When Nb8O9N7(001) surface (space group Pmm2) (slab: large) is calculated with the study of adsorption in BEEF-vdW (on RPBE's structures), the BEEF-vdW ensemble spread in ΔE_ads(CO) is 0.13 eV.

When KLaBi2O5 (space group Pnma) is calculated with r²SCAN, the enthalpy of formation is -2.01 eV/atom.

We ran r²SCAN on Rb3Bi2P3O12 (space group C2/c) and found that its density ρ is 5.31 g/cc, its energy relative to competing phases is -16 meV atom⁻¹ and its crystal binding energy relative to isolated atoms is 4.79 eV/atom.

We ran r²SCAN on a neutral O-site vacancy in Ag2Co2O7 (silver cobalt oxide) (space group Fd-3m) (O-rich) and found that its ΔEf is 0.18 eV.

We ran r²SCAN on Ho2Ge2O7 (space group Fd-3m) and found that its atomic volume is 10.9 Å3/atom.

We ran r²SCAN on Mg2CuBS4 (space group Pmn21) and found that its total magnetic moment per atom is 0.00 μB/atom.

We ran RPBE on the (010) face of La-Y-Ir compound La2YIr (space group Pnma) and found that its ΔE_ads(CO) at the RPBE level is -2.03 eV.

When Al13Mg13Li3As4Se8S20 (space group P-42m) is calculated with r²SCAN, the density ρ is 2.68 g/cc, the energy relative to competing phases is 24 meV atom⁻¹ and the crystal binding energy relative to isolated atoms is 4.02 eV/atom.

We ran r2SCAN+rVV10 on MgK2SiS4 (space group P42/mcm) and found that its G-modulus is 20 GPa and its tensile modulus is 51 GPa.

When the (110) face of Sc-Ag-In compound Sc5AgIn2 (space group Cmmm) is calculated with r²SCAN, the specific surface energy is 1.26 J/m^2.

We ran r²SCAN on Ti2HfCN2 (space group P-3m1) and found that its enthalpy of formation is -1.64 eV/atom.

We ran r2SCAN+rVV10 on the (131) surface of LiCa2YMg2S6 (space group C2/m) and found that its VBM depth below vacuum is 5.38 eV.

When the (01-11) face of HfTa2C2 (hafnium tantalum carbide) (space group P-3m1) is calculated with r²SCAN, the work function φ is 3.90 eV.

When NbGa7Sb8 (space group F-43m) is calculated with r²SCAN, the density ρ is 5.47 g/cc, the energy relative to competing phases is 149 meV atom⁻¹ and the crystal binding energy relative to isolated atoms is 3.02 eV/atom.

We ran the study of a defect (r2SCAN, against HSE06's band edges, with one trapped carrier's self-interaction removed) on the Li interstitial in TiAlBiPbO6 (space group R3m) and found that its formation energy of the defect with the Fermi level at mid-gap, under growth conditions that favour it is 1.36 eV and its formation energy of interstitial Li at mid-gap, referenced to elemental Li is -1.07 eV.

When orthorhombic V2O5 (space group Pmmn) is calculated with r2SCAN+rVV10, the G-modulus is 40 GPa and the tensile modulus is 102 GPa.

When Cs2BeAlTiO4(AsO4) (space group Pc) is calculated with HSE, the total magnetic moment per atom is 0.00 μB/atom.

When the Mo-Pd compound MoPd (space group P-3m1) is calculated with r²SCAN, the enthalpy of formation is 0.07 eV/atom.

When PbAl2S3 (space group P-3m1) is calculated with r²SCAN, the enthalpy of formation is -1.01 eV/atom.

When wurtzite AlSb(10-10) surface is calculated with r2SCAN+rVV10, the VBM depth below vacuum is 5.05 eV. In the lab, AlSb (phase not stated) shows an ionisation energy of 5.22 eV (photothreshold).

We ran HSE06 with spin-orbit coupling where it matters, at 300 K on ordered Mg0.5Cd0.5BeS2 (space group Pc) (carriers: electrons) and found that its electron density-of-states effective mass (HSE06) is 0.33 mₑ.

When witherite (BaCO3) (space group Pnma) is calculated with r²SCAN, the density ρ is 4.30 g/cc, the energy relative to competing phases is -391 meV atom⁻¹ and the crystal binding energy relative to isolated atoms is 6.09 eV/atom. As measured, it has a density of 4.3 g/cm³ (witherite).

We ran r²SCAN on Hg2Ag2SiSe3S2 (space group P21) and found that its bulk modulus B0 is 48 GPa.

When CaRh2Si2 (calcium rhodium silicide) (space group I4/mmm) is calculated with r²SCAN, the density ρ is 6.04 g/cc, the energy relative to competing phases is -115 meV atom⁻¹, the crystal binding energy relative to isolated atoms is 5.51 eV/atom and the electronic DOS g(EF) is 0.28 per eV per atom.